DFT results

At the r2SCAN level, ZnSnGe2O7 in No. 5 shows an electron effective mass of 0.28 m_e.

According to PBE, Li3Sb in Fm-3m (-2.4% biaxial strain in the (111) plane) has an electron effective mass of 0.37 m_e.